DFT results

K2NiF4-type Sr2MoO4, 6 GPa by PBEsol => change in volume -3.592 %